First-principles data

| formula | space group | method | elastic tensor component C<sub>16</sub> [GPa] |
|---|---|---|---|
| Y<sub>5</sub>P<sub>4</sub>S | No. 87 | r2SCAN | 19.0 |